Calculated properties

Formula	Symmetry	System	Theory	Remark	Result
AlBTa	Cmcm	(100) facet, slab thickness = 6.6 Å	DFT (PBEsol)	-	DOS within ~0.2 eV of E_F 0.594 states/eV per atom
Al₂OY₆	Fm3̄m	-	HISS	-	DOS within ~0.2 eV of E_F 0.772 states/eV per atom
Co₄FeIr	Pmmm	-	DFT (r2SCAN)	not the ground state	DOS within ~0.2 eV of E_F 0.850 states/eV per atom; degree of spin polarisation around E_F -47.18 %; largest local magnetic moment (spin contribution) 2.816 Bohr magnetons
TiNbMo2N4	P-6m2	(11-20) surface, 7.1 Å film	HISS	-	DOS within ~0.2 eV of E_F 0.379 states/eV per atom
C₆Ti₅Zr	C2/m	(010) facet, slab thickness = 9.3 Å	DFT (r2SCAN)	-	DOS within ~0.2 eV of E_F 0.304 states/eV per atom
Ir₂La₅Zn₅	C2/m	(100) facet, slab thickness = 17.2 Å	DFT (r2SCAN)	-	DOS within ~0.2 eV of E_F 0.834 states/eV per atom
AlPd₃Sc₂	P3̄m1	(101̄0) facet, slab thickness = 3.9 Å	DFT (PBEsol)	-	DOS within ~0.2 eV of E_F 0.736 states/eV per atom
FeIr₂	C2/m	(001) facet, slab thickness = 12.1 Å	DFT (r2SCAN)	not the ground state	DOS within ~0.2 eV of E_F 0.971 states/eV per atom; degree of spin polarisation around E_F -4.35 %; largest local magnetic moment (spin contribution) 3.365 Bohr magnetons
Zn₃Zr₂	Cmcm	(001) facet, slab thickness = 4.2 Å	DFT (PBEsol)	-	DOS within ~0.2 eV of E_F 1.162 states/eV per atom
Ti4Fe2As3	Amm2	(010) surface, 5.5 Å film	DFT (r2SCAN)	doubtful	DOS within ~0.2 eV of E_F 0.679 states/eV per atom; degree of spin polarisation around E_F -10.47 %; largest local magnetic moment (spin contribution) 3.033 Bohr magnetons
AsTiV	P4/nmm	(100) facet, slab thickness = 8.9 Å	SOGGA	-	DOS within ~0.2 eV of E_F 0.905 states/eV per atom
PtAg8	I4/mmm	(001) surface, 4.0 Å film	r²SCAN+SOC	doubtful	DOS within ~0.2 eV of E_F 0.272 states/eV per atom